DFT results

Within PBEsol, Bi_Ta in PdTa in P4/nmm (substitution level 1/16) is found to have a DOS near EF (about ±0.4 eV) of 0.535 states/eV per atom.
V_Cu^{×} in CuAg5 in P4/mmm (supercell size: 24 atoms, chemical potential limit: Cu-rich) was studied in PET-OMat-S (machine-learned potential), where its E_f equals 0.36 eV.